Relaxed structures from a DFT study of these cases:
- an N dangling bond (backed by three Ga) with S in place of the N near the interface of Si3N4 on the polar faces of GaN
- an N dangling bond (backed by three Ga) near the interface of Si3N4 on the polar faces of GaN

They can include metastable forms and reference structures, such as a clean host or a free molecule. Learned potentials proposed many of the starting structures, and made any amorphous part.

A periodic cell (Ga75H20N145SSi50, charge +2), relaxed in r2SCAN:
291
Lattice="11.4786 0 0 -0.4415 11.4701 0 -0.2932 -0.2245 23.9293" pbc="T T T"
N 10.196 1.266 0.434
N 0.033 6.631 0.54
S 7.473 10.408 0.59
N 9.188 4.388 0.68
N 6.97 2.036 0.789
N 3.828 2.725 0.836
N 0.761 3.583 0.831
N 6.123 5.002 0.758
N 2.193 8.85 0.823
N 10.612 9.62 0.785
N 4.252 11.106 0.775
N 1.677 0.446 0.878
N 3.04 5.772 0.884
N 8.332 7.301 0.917
N 5.233 8.052 0.879
Ga 8.737 2.497 1.253
Ga 6.421 0.382 1.43
Ga 0.411 1.725 1.371
Ga 5.668 3.219 1.422
Ga 10.945 4.881 1.423
Ga 4.742 6.254 1.42
Ga 1.771 7.04 1.373
Ga 10.145 7.839 1.357
Ga 0.893 10.168 1.399
Ga 9.442 11.036 1.373
Ga 3.366 0.926 1.475
Ga 2.567 4.078 1.475
Ga 7.853 5.522 1.467
Ga 3.929 9.342 1.5
Ga 6.973 8.471 1.551
N 0.363 1.752 3.341
N 8.799 2.505 3.265
N 10.968 4.837 3.34
N 1.696 7.095 3.35
N 10.113 7.853 3.311
N 9.255 10.948 3.309
N 6.533 0.205 3.366
N 3.476 0.958 3.412
N 5.651 3.27 3.374
N 2.571 4.011 3.41
N 7.875 5.549 3.382
N 4.812 6.32 3.381
N 7.007 8.609 3.437
N 3.918 9.369 3.412
N 0.832 10.131 3.363
Ga 1.685 0.459 4.005
Ga 10.099 1.256 4.011
Ga 7.016 2.006 3.961
Ga 3.902 2.745 4.042
Ga 0.804 3.521 4.012
Ga 9.213 4.269 3.99
Ga 6.103 5.037 4.032
Ga 3.025 5.813 3.998
Ga -0.049 6.604 4.023
Ga 8.362 7.334 4.02
Ga 2.134 8.865 4.032
Ga 10.552 9.642 3.993
Ga 7.464 10.432 3.971
Ga 5.23 8.087 4.062
Ga 4.348 11.161 4.059
N 7.01 1.991 5.925
N 9.218 4.279 5.936
N 10.538 9.651 5.941
N 7.459 10.419 5.927
N 1.691 0.463 5.968
N 10.098 1.232 5.962
N 3.903 2.749 5.985
N 0.813 3.516 5.96
N 6.116 5.038 5.966
N 3.025 5.811 5.953
N -0.061 6.586 5.965
N 8.348 7.35 5.954
N 5.232 8.1 5.988
N 2.135 8.88 5.973
N 4.348 11.165 5.995
Ga 6.568 0.211 6.594
Ga 3.451 0.97 6.628
Ga 0.385 1.737 6.635
Ga 8.764 2.498 6.592
Ga 5.677 3.248 6.597
Ga 2.579 4.03 6.611
Ga 10.981 4.794 6.598
Ga 7.888 5.559 6.567
Ga 4.788 6.306 6.607
Ga 1.715 7.09 6.602
Ga 10.107 7.881 6.606
Ga 7.01 8.633 6.571
Ga 3.901 9.376 6.615
Ga 0.816 10.156 6.631
Ga 9.218 10.915 6.604
N 8.761 2.502 8.541
N 5.67 3.241 8.548
N 10.995 4.795 8.548
N 7.883 5.571 8.502
N 1.72 7.092 8.542
N 7.001 8.633 8.514
N 6.553 0.197 8.554
N 3.45 0.972 8.581
N 0.393 1.733 8.604
N 2.58 4.024 8.567
N 4.791 6.294 8.552
N 10.112 7.909 8.552
N 3.896 9.362 8.552
N 0.821 10.155 8.598
N 9.217 10.914 8.564
Ga 9.206 4.305 9.13
Ga -0.053 6.606 9.141
Ga 8.336 7.361 9.12
Ga 5.24 8.089 9.139
Ga 10.088 1.231 9.196
Ga 6.997 1.98 9.188
Ga 3.901 2.755 9.217
Ga 0.834 3.519 9.246
Ga 6.132 5.023 9.157
Ga 3.017 5.806 9.202
Ga 2.138 8.864 9.223
Ga 7.448 10.401 9.184
Ga 4.324 11.146 9.174
Ga 1.711 0.449 9.289
Ga 10.547 9.685 9.281
N 8.345 7.383 11.037
N 10.067 1.247 11.137
N 9.198 4.344 11.055
N 6.144 4.99 11.112
N -0.059 6.64 11.062
N 5.249 8.051 11.079
N 4.281 11.097 11.112
N 6.995 1.96 11.158
N 3.9 2.76 11.18
N 0.831 3.533 11.248
N 3.01 5.805 11.155
N 2.148 8.835 11.182
N 7.435 10.396 11.152
N 1.724 0.435 11.277
N 10.556 9.747 11.317
Ga 6.483 0.153 11.71
Ga 8.776 2.567 11.696
Ga 10.959 4.872 11.651
Ga 7.875 5.629 11.711
Ga 4.805 6.258 11.701
Ga 10.091 7.904 11.729
Ga 7.001 8.594 11.702
Ga 3.935 9.286 11.744
Ga 5.677 3.221 11.766
Ga 1.675 7.055 11.809
Ga 3.499 0.965 11.862
Ga 0.351 1.716 11.858
Ga 2.607 4.053 11.908
Ga 9.13 11.004 11.863
Ga 0.927 10.108 11.998
H 0.202 1.535 13.397
N 6.108 -0.03 13.544
H 3.813 1.133 13.453
N 8.932 2.954 13.552
N 10.783 5.203 13.585
N 8.073 5.786 13.636
N 5.016 6.103 13.609
N 9.993 7.819 13.633
N 6.98 8.293 13.597
N 1.407 7.111 13.744
N 4.056 8.677 13.747
N 2.972 4.274 13.817
N 9.027 -0.011 13.931
N 5.587 3.131 13.874
H -0.028 4.535 13.998
N 1.557 9.798 13.957
H 6.565 3.367 14.086
Si 9.14 4.574 14.082
H 4.26 9.618 14.121
Si 8.393 7.43 14.156
Si 5.496 7.622 14.202
Si -0.225 6.832 14.265
H 0.448 2.67 14.447
Si 4.596 4.642 14.367
Si 2.385 8.331 14.476
H 9.329 10.963 14.476
Si 5.601 1.31 14.551
Si 6.965 11.157 14.618
Si 8.83 1.707 14.703
N 0.545 3.409 15.151
Si 0.883 10.587 15.246
N 7.25 1.359 15.273
Si 2.155 3.927 15.284
N 1.517 0.797 15.493
N 10.661 10.64 15.674
N 9.195 4.332 15.751
N 4.653 0.468 15.9
N 10.092 1.837 15.904
N 3.339 2.758 15.861
N 5.695 7.647 15.916
N 8.463 7.864 15.866
N 6.586 10.17 15.94
N -0.388 6.788 16.016
N 4.726 4.827 16.097
Si 10.602 3.459 16.172
N 2.806 8.036 16.172
Si -0.113 0.801 16.273
Si 3.014 1.169 16.259
H 9.037 5.125 16.359
N 1.957 5.267 16.407
Si 7.036 8.588 16.468
Si 9.802 7.583 16.897
Si 4.377 7.926 16.908
N 1.278 10.021 16.889
Si 5.276 10.87 16.923
Si 4.55 3.34 16.984
H 6.428 2.051 17.071
Si 3.457 5.397 17.206
Si 0.491 5.752 17.155
Si -0.374 10.194 17.295
N 4.232 9.582 17.519
N 11.072 4.207 17.612
Si 2.496 9.165 17.602
N 5.686 2.337 17.718
H 6.805 6.033 17.825
N 2.581 1.354 17.909
N 10.3 8.908 17.942
N -0.144 0.314 18
N 9.394 6.431 18.089
N 4.065 6.698 18.106
N 6.843 0.108 18.194
N 3.499 3.995 18.193
N 7.068 8.767 18.186
H 1.975 0.636 18.284
N 0.601 6.739 18.592
H 8.732 2.133 18.652
Si 7.919 5.981 18.783
Si 2.666 2.722 18.931
Si 7.355 10.356 18.935
Si 10.056 3.877 19.047
N 9.637 2.199 19.112
Si 5.895 1.256 19.16
N 8.352 4.418 19.332
N 2.091 8.847 19.328
Si 10.354 0.679 19.413
Si 10.563 6.503 19.372
N 8.977 10.668 19.495
Si 10.09 9.293 19.639
Si 4.275 6.277 19.828
Si 6.502 8.131 19.76
N 4.954 -0.084 19.944
Si 1.601 7.265 19.942
N 1.306 3.028 19.967
N 3.823 2.285 20.098
N 10.93 4.968 20.074
N 5.425 4.893 20.156
N 7.493 6.84 20.248
N 2.563 5.856 20.269
N 9.886 7.759 20.312
N 4.883 7.914 20.284
N 6.394 2.467 20.364
Si 7.116 4.032 20.435
N 6.648 9.745 20.384
N 2.12 0.321 20.477
Si 1.131 4.652 20.613
N -0.054 9.879 20.602
Si 1.685 10.064 20.57
Si 3.753 0.727 20.784
Si 4.889 3.361 20.754
Si 4.749 9.722 20.799
Si 1.117 1.593 21.047
N 10.982 0.935 21.126
H -0.416 10.692 21.119
Si 8.692 7.332 21.467
H 0.159 8.232 21.523
N 0.69 7.362 21.554
N 3.074 9.869 21.667
N 8.349 0.324 22.089
Si 7.191 10.081 22.079
N 7.357 4.295 22.172
H 7.54 0.905 22.342
N 0.781 4.827 22.321
N 8.189 8.699 22.305
N 4.505 3.632 22.409
N 9.552 6.007 22.356
N 5.435 10.123 22.386
N 4.046 0.934 22.461
Si 9.793 1.267 22.478
N 1.659 2.288 22.539
N 10.119 3.037 22.504
H 5.486 6.114 22.546
Si -0.161 6.232 22.652
Si 8.965 4.383 22.836
Si 5.781 4.722 22.939
Si 3.415 2.403 23.044
Si 0.37 3.351 23.038
Si 3.98 10.813 22.951
H 1.953 8.625 23.73
H 10.237 9.4 23.695
H 7.983 7.226 23.836
H 4.983 7.891 23.789

A periodic cell (Ga75H20N145SSi50, charge +1, net moment 1 μB), relaxed in HSE06:
291
Lattice="11.4786 0 0 -0.4415 11.4701 0 -0.2932 -0.2245 23.9293" pbc="T T T"
N 10.201 1.257 0.419
N 0.032 6.624 0.535
S 7.495 10.39 0.55
N 9.186 4.386 0.684
N 6.967 2.032 0.822
N 3.824 2.72 0.84
N 0.761 3.579 0.827
N 6.123 4.997 0.76
N 2.191 8.843 0.838
N 10.621 9.609 0.789
N 4.248 11.097 0.774
N 1.68 0.428 0.859
N 3.042 5.766 0.87
N 8.341 7.287 0.917
N 5.231 8.045 0.883
Ga 8.735 2.485 1.247
Ga 6.413 0.374 1.414
Ga 0.432 1.712 1.357
Ga 5.661 3.215 1.427
Ga 10.949 4.871 1.422
Ga 4.728 6.241 1.427
Ga 1.783 7.024 1.374
Ga 10.162 7.825 1.364
Ga 0.906 10.172 1.426
Ga 9.459 11.035 1.368
Ga 3.352 0.922 1.475
Ga 2.571 4.086 1.476
Ga 7.847 5.503 1.484
Ga 6.971 8.454 1.54
Ga 3.926 9.335 1.505
N 0.364 1.746 3.335
N 8.805 2.498 3.264
N 10.967 4.833 3.339
N 10.113 7.847 3.312
N 9.256 10.941 3.298
N 6.537 0.188 3.351
N 3.48 0.952 3.414
N 5.649 3.266 3.381
N 2.57 4.003 3.414
N 7.876 5.541 3.392
N 4.817 6.315 3.389
N 1.695 7.089 3.356
N 7.012 8.603 3.423
N 3.92 9.362 3.416
N 0.834 10.123 3.382
Ga 7.016 1.997 3.949
Ga 1.688 0.456 4.006
Ga 10.104 1.251 4.01
Ga 3.899 2.738 4.047
Ga 0.805 3.513 4.012
Ga 9.216 4.26 3.995
Ga 6.1 5.03 4.041
Ga 3.024 5.805 3.997
Ga -0.045 6.596 4.028
Ga 8.363 7.327 4.025
Ga 2.135 8.855 4.041
Ga 10.554 9.636 4
Ga 7.466 10.425 3.97
Ga 5.233 8.08 4.064
Ga 4.35 11.156 4.059
N 7.011 1.983 5.918
N 9.218 4.273 5.938
N 10.535 9.645 5.944
N 7.46 10.412 5.924
N 1.692 0.458 5.97
N 10.098 1.224 5.96
N 3.904 2.743 5.988
N 0.811 3.511 5.961
N 6.118 5.033 5.972
N 3.026 5.806 5.955
N -0.063 6.582 5.968
N 8.347 7.345 5.955
N 5.236 8.096 5.989
N 2.138 8.873 5.98
N 4.351 11.159 5.995
Ga 6.569 0.206 6.597
Ga 3.453 0.965 6.632
Ga 0.385 1.733 6.638
Ga 8.763 2.491 6.593
Ga 5.678 3.24 6.6
Ga 2.58 4.025 6.614
Ga 10.982 4.788 6.604
Ga 7.888 5.553 6.574
Ga 4.788 6.301 6.612
Ga 1.716 7.084 6.608
Ga 10.107 7.875 6.614
Ga 7.011 8.629 6.58
Ga 3.903 9.372 6.62
Ga 0.816 10.151 6.634
Ga 9.217 10.91 6.611
N 8.76 2.498 8.54
N 5.672 3.236 8.547
N 7.883 5.568 8.507
N 1.719 7.088 8.544
N 7.001 8.631 8.519
N 6.554 0.194 8.555
N 3.451 0.965 8.581
N 0.391 1.729 8.603
N 2.58 4.02 8.566
N 10.994 4.792 8.55
N 4.792 6.291 8.553
N 10.11 7.904 8.556
N 3.898 9.358 8.555
N 0.819 10.148 8.598
N 9.215 10.909 8.568
Ga 9.206 4.302 9.137
Ga 8.336 7.356 9.131
Ga 5.239 8.084 9.149
Ga 10.088 1.228 9.2
Ga 6.995 1.978 9.195
Ga 3.901 2.751 9.223
Ga 6.131 5.017 9.166
Ga 3.017 5.802 9.21
Ga -0.053 6.602 9.15
Ga 2.138 8.86 9.229
Ga 7.446 10.399 9.197
Ga 4.326 11.141 9.184
Ga 1.711 0.443 9.289
Ga 0.836 3.516 9.25
Ga 10.547 9.681 9.291
N 8.343 7.38 11.044
N 10.063 1.245 11.138
N 9.199 4.342 11.059
N 6.143 4.984 11.115
N -0.061 6.638 11.068
N 5.249 8.047 11.084
N 4.284 11.092 11.119
N 6.994 1.961 11.161
N 3.899 2.758 11.176
N 0.831 3.532 11.242
N 3.008 5.806 11.153
N 2.148 8.834 11.184
N 7.43 10.396 11.164
N 1.719 0.429 11.266
N 10.553 9.744 11.321
Ga 6.479 0.158 11.73
Ga 8.774 2.565 11.704
Ga 10.961 4.869 11.659
Ga 7.872 5.625 11.724
Ga 4.801 6.252 11.716
Ga 10.089 7.899 11.742
Ga 6.999 8.588 11.715
Ga 5.668 3.217 11.781
Ga 1.675 7.053 11.823
Ga 3.933 9.281 11.755
Ga 3.493 0.963 11.866
Ga 0.354 1.714 11.85
Ga 2.608 4.054 11.926
Ga 9.128 11.003 11.87
Ga 0.93 10.106 12.008
H 0.207 1.523 13.393
H 3.748 1.114 13.451
N 6.11 0.01 13.565
N 8.941 2.953 13.556
N 10.794 5.199 13.591
N 8.083 5.778 13.641
N 5.021 6.098 13.613
N 9.989 7.818 13.641
N 6.98 8.283 13.606
N 1.395 7.131 13.745
N 2.956 4.278 13.803
N 4.057 8.675 13.751
N 9.023 0.001 13.947
N 5.581 3.128 13.879
H -0.017 4.537 14.012
N 1.567 9.814 13.959
H 6.551 3.381 14.095
Si 9.152 4.574 14.082
H 4.262 9.61 14.131
Si 8.394 7.419 14.162
Si 5.495 7.607 14.206
Si -0.224 6.836 14.265
Si 4.558 4.644 14.363
H 0.457 2.66 14.463
Si 2.38 8.337 14.483
H 9.323 10.979 14.494
Si 5.612 1.338 14.594
Si 6.962 11.18 14.639
Si 8.839 1.718 14.718
N 0.56 3.4 15.16
Si 0.898 10.6 15.249
N 7.263 1.376 15.302
Si 2.182 3.911 15.271
N 1.528 0.806 15.504
N 9.209 4.326 15.749
N 10.675 10.652 15.673
N 4.663 0.47 15.917
N 10.106 1.841 15.911
N 3.374 2.745 15.851
N 5.694 7.654 15.921
N 8.459 7.863 15.873
N -0.394 6.783 16.016
N 6.592 10.181 15.954
N 4.707 4.835 16.095
Si 10.619 3.462 16.169
N 2.802 8.042 16.176
Si -0.092 0.809 16.275
Si 3.025 1.182 16.277
H 9.057 5.119 16.356
N 1.951 5.255 16.404
Si 7.032 8.596 16.468
Si 9.804 7.583 16.894
Si 4.373 7.934 16.906
N 1.285 10.031 16.89
Si 5.27 10.869 16.935
Si 4.537 3.344 16.986
H 6.417 2.054 17.084
Si 0.494 5.75 17.148
Si 3.446 5.397 17.201
Si -0.366 10.201 17.29
N 4.239 9.58 17.534
N 11.068 4.217 17.614
Si 2.505 9.169 17.591
N 5.687 2.359 17.733
H 6.795 6.051 17.825
N 2.579 1.363 17.919
N 10.308 8.911 17.935
N -0.14 0.317 17.998
N 9.391 6.436 18.091
N 4.061 6.701 18.107
N 6.829 0.114 18.214
N 3.504 4.012 18.208
N 7.067 8.78 18.195
H 2.01 0.634 18.319
H 8.763 2.139 18.608
N 0.603 6.743 18.586
Si 7.916 5.984 18.774
Si 2.681 2.732 18.928
Si 7.361 10.37 18.933
Si 10.057 3.892 19.043
N 9.642 2.211 19.113
Si 5.869 1.276 19.16
N 8.347 4.428 19.336
N 2.09 8.856 19.328
Si 10.364 0.69 19.406
Si 10.57 6.509 19.361
N 8.984 10.68 19.481
Si 10.093 9.305 19.622
Si 4.268 6.268 19.817
Si 6.494 8.145 19.755
Si 1.601 7.272 19.93
N 4.952 -0.097 19.957
N 1.326 3.044 19.973
N 3.853 2.27 20.082
N 10.922 4.978 20.079
N 5.426 4.889 20.181
N 7.474 6.838 20.244
N 2.56 5.868 20.274
N 9.888 7.773 20.311
N 4.883 7.924 20.286
N 6.409 2.458 20.394
Si 7.104 4.041 20.433
N 6.681 9.75 20.406
N 2.115 0.329 20.481
Si 1.129 4.667 20.604
N -0.061 9.892 20.598
Si 1.674 10.071 20.561
Si 3.749 0.723 20.785
Si 4.897 3.35 20.766
Si 4.709 9.716 20.8
Si 1.123 1.613 21.042
N 10.986 0.958 21.125
H -0.415 10.72 21.093
Si 8.7 7.272 21.406
N 0.685 7.366 21.544
H 0.146 8.23 21.497
N 3.054 9.871 21.671
H 7.602 1.025 21.77
N 8.338 0.372 22.065
Si 7.117 10.207 22.094
N 7.357 4.307 22.175
N 8.079 8.72 22.189
N 0.771 4.835 22.314
N 4.503 3.625 22.416
N 9.534 6.03 22.369
N 5.398 10.145 22.378
N 4.025 0.937 22.464
Si 9.793 1.285 22.479
N 1.659 2.305 22.537
N 10.114 3.05 22.513
H 5.477 6.112 22.555
Si -0.156 6.239 22.642
Si 8.957 4.38 22.845
Si 5.774 4.717 22.937
Si 3.941 10.821 22.949
Si 3.403 2.407 23.047
Si 0.373 3.362 23.035
H 1.945 8.627 23.747
H 10.342 9.42 23.701
H 7.989 7.092 23.834
H 4.966 7.871 23.795

A periodic cell (Ga75H20N145SSi50), relaxed in HSE06:
291
Lattice="11.4786 0 0 -0.4415 11.4701 0 -0.2932 -0.2245 23.9293" pbc="T T T"
N 10.199 1.265 0.445
N 0.032 6.628 0.537
S 7.466 10.41 0.603
N 9.191 4.388 0.679
N 6.974 2.036 0.822
N 3.83 2.722 0.836
N 0.766 3.58 0.827
N 6.126 5.003 0.757
N 2.192 8.849 0.837
N 10.61 9.62 0.802
N 4.258 11.099 0.772
N 1.679 0.438 0.871
N 3.045 5.771 0.88
N 8.336 7.308 0.921
N 5.237 8.051 0.894
Ga 8.744 2.495 1.247
Ga 6.42 0.377 1.436
Ga 0.425 1.716 1.362
Ga 5.668 3.221 1.417
Ga 10.951 4.879 1.41
Ga 4.735 6.248 1.418
Ga 1.779 7.029 1.365
Ga 10.149 7.836 1.356
Ga 0.894 10.175 1.405
Ga 9.437 11.035 1.376
Ga 3.36 0.92 1.462
Ga 2.573 4.085 1.466
Ga 7.856 5.527 1.453
Ga 3.93 9.342 1.501
Ga 6.978 8.475 1.559
N 0.363 1.752 3.344
N 8.803 2.504 3.272
N 10.97 4.836 3.336
N 10.115 7.849 3.319
N 9.256 10.947 3.319
N 6.532 0.203 3.378
N 3.481 0.955 3.412
N 5.65 3.272 3.378
N 2.571 4.005 3.411
N 7.878 5.548 3.378
N 4.818 6.32 3.389
N 1.696 7.093 3.356
N 7.009 8.607 3.449
N 3.919 9.368 3.418
N 0.832 10.125 3.376
Ga 1.688 0.458 3.995
Ga 10.103 1.255 4.011
Ga 7.016 2.006 3.953
Ga 3.901 2.741 4.038
Ga 0.806 3.518 4.006
Ga 9.216 4.269 3.984
Ga 6.106 5.037 4.029
Ga 3.026 5.809 3.985
Ga -0.046 6.6 4.021
Ga 8.364 7.331 4.02
Ga 2.133 8.86 4.033
Ga 10.553 9.639 3.996
Ga 7.464 10.432 3.972
Ga 5.231 8.084 4.065
Ga 4.346 11.161 4.061
N 7.011 1.989 5.926
N 9.219 4.277 5.935
N 10.536 9.646 5.948
N 7.46 10.416 5.933
N 1.692 0.46 5.967
N 10.098 1.228 5.967
N 3.905 2.745 5.985
N 0.812 3.514 5.96
N 6.12 5.036 5.968
N 3.026 5.807 5.951
N -0.061 6.583 5.967
N 8.348 7.346 5.958
N 5.234 8.098 5.994
N 2.137 8.875 5.978
N 4.349 11.161 6.001
Ga 6.568 0.209 6.595
Ga 3.451 0.967 6.628
Ga 0.386 1.735 6.632
Ga 8.764 2.496 6.59
Ga 5.678 3.245 6.595
Ga 2.58 4.027 6.607
Ga 10.982 4.79 6.598
Ga 7.888 5.555 6.57
Ga 4.788 6.301 6.606
Ga 1.717 7.085 6.601
Ga 10.108 7.877 6.609
Ga 7.011 8.63 6.575
Ga 3.901 9.373 6.618
Ga 0.816 10.153 6.629
Ga 9.217 10.912 6.609
N 8.76 2.499 8.541
N 5.671 3.237 8.545
N 10.994 4.791 8.548
N 7.883 5.567 8.505
N 1.72 7.088 8.541
N 7.001 8.63 8.519
N 6.554 0.194 8.557
N 3.451 0.966 8.58
N 0.392 1.729 8.601
N 2.581 4.02 8.563
N 4.792 6.289 8.55
N 10.111 7.904 8.556
N 3.897 9.357 8.555
N 0.82 10.148 8.596
N 9.216 10.909 8.569
Ga 9.207 4.302 9.134
Ga -0.052 6.601 9.146
Ga 8.336 7.356 9.126
Ga 5.239 8.083 9.145
Ga 10.088 1.228 9.196
Ga 6.995 1.978 9.192
Ga 3.901 2.751 9.22
Ga 0.837 3.516 9.246
Ga 6.131 5.017 9.163
Ga 3.017 5.801 9.206
Ga 2.138 8.859 9.227
Ga 7.446 10.398 9.194
Ga 4.325 11.141 9.181
Ga 1.71 0.442 9.286
Ga 10.548 9.68 9.289
N 8.344 7.376 11.04
N 10.063 1.242 11.135
N 9.2 4.339 11.056
N 6.144 4.981 11.113
N 3.008 5.803 11.15
N -0.059 6.634 11.064
N 5.249 8.044 11.081
N 4.284 11.089 11.117
N 6.994 1.959 11.158
N 3.899 2.755 11.173
N 0.831 3.529 11.239
N 2.148 8.831 11.182
N 7.43 10.393 11.162
N 1.718 0.425 11.262
N 10.554 9.741 11.32
Ga 6.478 0.156 11.726
Ga 8.775 2.563 11.701
Ga 10.962 4.866 11.658
Ga 7.873 5.622 11.722
Ga 4.801 6.249 11.715
Ga 10.09 7.895 11.739
Ga 6.999 8.584 11.712
Ga 0.354 1.71 11.847
Ga 5.668 3.214 11.781
Ga 1.675 7.051 11.821
Ga 3.934 9.278 11.755
Ga 3.491 0.96 11.864
Ga 2.608 4.052 11.926
Ga 9.128 11.001 11.871
Ga 0.931 10.102 12.011
H 3.734 1.105 13.446
H 0.207 1.516 13.389
N 6.111 0.009 13.56
N 8.944 2.947 13.551
N 10.796 5.194 13.588
N 8.085 5.77 13.637
N 5.019 6.091 13.61
N 9.991 7.811 13.635
N 6.981 8.273 13.599
N 1.395 7.127 13.741
N 4.058 8.671 13.745
N 2.954 4.273 13.801
N 9.026 -0.006 13.942
N 5.58 3.123 13.876
H -0.017 4.531 14.012
N 1.565 9.809 13.958
H 6.55 3.376 14.094
Si 9.155 4.568 14.082
H 4.263 9.603 14.132
Si 8.396 7.412 14.16
Si 5.496 7.601 14.204
Si -0.223 6.83 14.267
Si 4.556 4.638 14.364
H 0.459 2.648 14.462
Si 2.381 8.332 14.484
H 9.325 10.973 14.492
Si 5.614 1.332 14.598
Si 6.962 11.174 14.634
Si 8.843 1.712 14.716
N 0.559 3.394 15.152
N 7.266 1.371 15.296
Si 2.18 3.905 15.271
Si 0.897 10.592 15.254
N 1.527 0.798 15.508
N 9.21 4.316 15.745
N 10.674 10.643 15.674
N 3.372 2.736 15.845
N 4.664 0.462 15.911
N 10.11 1.831 15.903
N 5.694 7.647 15.913
N 8.461 7.854 15.865
N 6.59 10.171 15.94
N -0.394 6.776 16.012
N 4.703 4.824 16.093
Si 10.62 3.453 16.169
N 2.804 8.036 16.17
Si -0.094 0.797 16.283
Si 3.026 1.174 16.28
H 9.052 5.101 16.363
N 1.949 5.248 16.4
Si 7.035 8.587 16.463
Si 9.803 7.573 16.898
Si 4.375 7.925 16.905
N 1.285 10.019 16.889
Si 5.276 10.861 16.934
Si 4.532 3.333 16.987
H 6.414 2.046 17.078
Si 3.442 5.388 17.204
Si 0.491 5.741 17.151
Si -0.367 10.189 17.295
N 4.24 9.572 17.525
N 11.071 4.204 17.61
Si 2.506 9.158 17.595
N 5.683 2.347 17.726
H 6.809 6.033 17.825
N 2.586 1.355 17.922
N 10.303 8.902 17.933
N -0.141 0.306 18
N 9.396 6.416 18.082
N 4.057 6.693 18.1
N 6.84 0.109 18.197
N 3.496 3.998 18.203
N 7.071 8.768 18.179
H 2.038 0.616 18.333
N 0.601 6.735 18.582
H 8.728 2.135 18.694
Si 7.922 5.979 18.787
Si 2.673 2.724 18.937
Si 7.355 10.354 18.929
Si 10.059 3.88 19.045
N 9.651 2.199 19.11
Si 5.892 1.267 19.159
N 8.351 4.414 19.333
N 2.095 8.842 19.323
Si 10.361 0.673 19.414
Si 10.564 6.5 19.366
N 8.98 10.664 19.485
Si 10.093 9.286 19.632
Si 4.272 6.272 19.82
Si 6.503 8.123 19.751
N 4.959 -0.078 19.946
Si 1.597 7.261 19.931
N 1.303 3.029 19.965
N 3.815 2.284 20.117
N 10.928 4.968 20.07
N 5.421 4.893 20.178
N 7.49 6.832 20.241
N 2.559 5.857 20.266
N 9.892 7.757 20.306
N 4.886 7.913 20.273
N 6.394 2.471 20.371
Si 7.105 4.042 20.434
N 6.647 9.74 20.375
N 2.124 0.319 20.485
Si 1.124 4.656 20.604
N -0.045 9.882 20.582
Si 1.693 10.06 20.561
Si 3.757 0.721 20.791
Si 4.893 3.354 20.758
Si 4.761 9.728 20.789
Si 1.126 1.599 21.043
N 10.991 0.933 21.128
H -0.402 10.696 21.095
Si 8.689 7.343 21.455
N 0.69 7.356 21.543
H 0.141 8.214 21.491
N 3.089 9.877 21.656
N 8.372 0.299 22.094
Si 7.213 10.056 22.061
N 7.36 4.297 22.174
H 7.557 0.882 22.307
N 0.776 4.825 22.315
N 8.19 8.679 22.321
N 4.513 3.625 22.416
N 9.55 6.004 22.353
N 5.45 10.118 22.379
N 4.05 0.929 22.469
Si 9.799 1.255 22.477
N 1.667 2.295 22.535
N 10.12 3.028 22.514
H 5.482 6.113 22.551
Si -0.169 6.226 22.633
Si 8.97 4.385 22.829
Si 5.782 4.719 22.93
Si 3.995 10.809 22.941
Si 3.417 2.401 23.04
Si 0.374 3.349 23.031
H 1.95 8.63 23.746
H 10.229 9.396 23.714
H 7.998 7.276 23.841
H 4.992 7.892 23.807
